Q: What does r2SCAN give for BaAgI₃(001) surface (C2/m) (5.1 Å slab)?
A: The computed energy band gap is 3.47 eV.

Task: estimate the r2SCAN+SOC result for Au₈Ge(110) surface (I4/mmm) (12.3 Å slab) (remark: doubtful: it includes the strain energy of another functional's geometry).
Answer: E_surf 1.02 J/m²

Task: estimate the HSE06 result for the (100) surface of HgZn4S3Se2 (Imm2) (3.9 Å film).
Answer: E_vac − E_VBM 6.33 eV

Q: What does HSE06 give for Ag₂Cu₄O₇F (C2) (far configuration) (remark: doubtful: it includes the strain energy of another functional's geometry)?
A: The pair binding energy (negative = bound) is -0.276 eV.